According to MS1, rhombohedral Cr3FeTa2 (space group R-3m) (remark: doubtful: it includes the strain energy of another functional's geometry) has a formation energy from the elements of 0.04 eV atom⁻¹.
At the DFT-PBEsol level, monoclinic InMoO4 (space group C2/c) shows a formation energy from the elements of -1.81 eV atom⁻¹.
According to DFT-PBEsol, hexagonal Sc2Se (space group P6_3/mmc) has a formation energy from the elements of -1.03 eV atom⁻¹.
At the PET-MAD-S 1.6 (machine-learned potential) level, tetragonal Ge2MgSrZn (space group I-4m2) shows a formation energy from the elements of -0.50 eV atom⁻¹.
According to DFT-r2SCAN, SnSi3 (space group Cm) has a formation energy from the elements of 0.21 eV atom⁻¹.
At the DFT-HSE06 level, HfNb2VN4 (space group P3m1) (remark: doubtful: it includes the strain energy of another functional's geometry) shows a formation energy from the elements of -1.27 eV atom⁻¹.
At the DFT-HSE06 level, CsCl-type TcV (remark: doubtful: it includes the strain energy of another functional's geometry) shows a formation energy from the elements of -0.57 eV atom⁻¹.
At the optPBE-vdW level, rhombohedral La3O3Se (space group R-3) (remark: doubtful: it includes the strain energy of another functional's geometry) shows a formation energy from the elements of -3.21 eV atom⁻¹.